Compound & Symmetry & Case & Functional & Remark & Result & measured \\
\hline
SnC3Si & R3m & at 4 GPa & LDA & - & direction-averaged hole mass m$_h$ (harmonic mean) 0.424 mₑ & - \\
zinc-blende CdS & F-43m & - & LDA & - & direction-averaged hole mass m$_h$ (harmonic mean) 0.277 mₑ & CdS (phase not stated): hole mass 0.8 m_e (weighted average) \\
Sr$_2$HfSnO$_6$ & Fm-3m & - & PBE & - & direction-averaged hole mass m$_h$ (harmonic mean) 1.234 mₑ & - \\
ordered MoSe$_{1.25}$S$_{0.75}$ & Cm & - & LAK & - & direction-averaged hole mass m$_h$ (harmonic mean) 0.843 mₑ & - \\
cubic yttrium oxide & - & +1.2% equibiaxial strain in (001) & PBEsol & doubtful & direction-averaged hole mass m$_h$ (harmonic mean) 1.990 mₑ & - \\
ordered In$_{0.8}$Al$_{0.2}$As & R3m & cell parameters taken from In$_4$AlP$_5$ & PBEsol & - & direction-averaged hole mass m$_h$ (harmonic mean) 0.089 mₑ & - \\
BaCaHfZrO$_6$ & F-43m & cell parameters taken from SrCaHfZrO$_6$ & r²SCAN & doubtful & direction-averaged hole mass m$_h$ (harmonic mean) 1.254 mₑ & - \\
ordered Ga$_{0.4}$Al$_{0.6}$Sb & Cm & -4.5% equibiaxial strain in (001) & PBEsol+D3 & - & direction-averaged hole mass m$_h$ (harmonic mean) 0.119 mₑ & - \\
Cd$_3$SeTe$_2$ & Imm2 & +1.5% equibiaxial strain in (010) & PBEsol & - & direction-averaged hole mass m$_h$ (harmonic mean) 0.136 mₑ; ΔE vs. the undeformed cell 2.982 meV per atom; mean biaxial stress (tension positive) 1.068 GPa & - \\
K4ZnHgCl8 & Pm & - & r²SCAN & doubtful & direction-averaged hole mass m$_h$ (harmonic mean) 1.395 mₑ & - \\
H$_2$SeO$_4$ & P2$_1$2$_1$2$_1$ & uniaxially strained by -0.5% along [010] & LDA & doubtful & direction-averaged hole mass m$_h$ (harmonic mean) 4.445 mₑ & - \\
Sr$_2$ZrHfO$_6$ & Amm2 & at 2 GPa & PBE & doubtful & direction-averaged hole mass m$_h$ (harmonic mean) 1.317 mₑ & - \\
ordered Sn$_{0.25}$Si$_{0.75}$O$_2$ & Cmmm & cell parameters taken from GeSi$_3$O$_8$ & PBEsol & - & direction-averaged hole mass m$_h$ (harmonic mean) 1.287 mₑ & - \\
ordered Hf$_{0.5}$Zr$_{0.5}$O$_2$ & R-3m & - & PBEsol & - & direction-averaged hole mass m$_h$ (harmonic mean) 0.708 mₑ & - \\
Li$_2$TaNbO$_6$ & R3 & +1.5% equibiaxial strain in (11-20) & PBEsol & - & direction-averaged hole mass m$_h$ (harmonic mean) 1.868 mₑ; ΔE vs. the undeformed cell 3.462 meV per atom; mean biaxial stress (tension positive) 3.816 GPa & - \\
InYAl$_2$N$_4$ & P3m1 & - & PBE & - & direction-averaged hole mass m$_h$ (harmonic mean) 0.665 mₑ; Hill-averaged shear modulus G$_H$ 45.34 GPa; Hill-averaged Young's modulus 122.7 GPa; elastic modulus C$_{11}$ 222.0 GPa; elastic modulus C$_{12}$ 88.51 GPa & - \\